First-principles data

Compound  Space group  System  Functional  Result
TiGa₂  -  (001) thin film, about 12 Å thick, with germanium in place of the outermost gallium  PBEsol  electronic DOS in a window of about ±0.2 eV centered on the Fermi energy 0.515 states/eV per atom
MnO₂  -  (001) thin film, about 10 Å thick, with selenium in place of the outermost oxygen  r2SCAN  electronic DOS in a window of about ±0.2 eV centered on the Fermi energy 0.212 states/eV per atom; spin polarisation near the Fermi level 89.22 %; maximum atom-resolved spin moment 3.222 Bohr magnetons
Nb₂W  -  (001) thin film, about 10 Å thick, with molybdenum in place of the outermost niobium  r2SCAN  electronic DOS in a window of about ±0.2 eV centered on the Fermi energy 1.442 states/eV per atom
tetragonal Ni₂AgAl₃  P4/mmm, #123  -  r2SCAN  electronic DOS in a window of about ±0.2 eV centered on the Fermi energy 0.306 states/eV per atom
PdAg4Zn5  P4/mmm  (101) surface, 9.1 Å film  HSE12s  electronic DOS in a window of about ±0.2 eV centered on the Fermi energy 0.274 states/eV per atom
tetragonal HfAuAg(110)  P4/mmm, #123  7.5 Å thick film  HSE06  electronic DOS in a window of about ±0.2 eV centered on the Fermi energy 0.425 states/eV per atom
rhombohedral CaCuZnAl  R3m, #160  -  PBEsol  electronic DOS in a window of about ±0.2 eV centered on the Fermi energy 0.418 states/eV per atom; average electron speed at the Fermi level 6.782 10⁵ m/s; Voigt–Reuss–Hill shear modulus 34.99 GPa; VRH-averaged elastic modulus E 87.19 GPa; stiffness matrix element C11 152.5 GPa; stiffness matrix element C12 45.33 GPa
Ta2Se  P4/nmm  sheet, 2 layers  r²SCAN+D3(BJ)+SOC  electronic DOS in a window of about ±0.2 eV centered on the Fermi energy 0.601 states/eV per atom
tetragonal VO₂(100)  I4/m, #87  5.0 Å thick film  LDA  electronic DOS in a window of about ±0.2 eV centered on the Fermi energy 0.586 states/eV per atom; spin polarisation near the Fermi level 90.56 %; maximum atom-resolved spin moment 1.379 Bohr magnetons
tetragonal Ti₄RhCo(110)  P4/mmm, #123  8.5 Å thick film  r²SCAN+rVV10  electronic DOS in a window of about ±0.2 eV centered on the Fermi energy 0.853 states/eV per atom; spin polarisation near the Fermi level 5.10 %; maximum atom-resolved spin moment 1.360 Bohr magnetons
Ru2PtNiAl4  R-3m  (11-20) surface, 6.3 Å film  PBEsol  electronic DOS in a window of about ±0.2 eV centered on the Fermi energy 0.554 states/eV per atom
Ni5SnSe2  I4/mmm  -  r2SCAN  electronic DOS in a window of about ±0.2 eV centered on the Fermi energy 0.584 states/eV per atom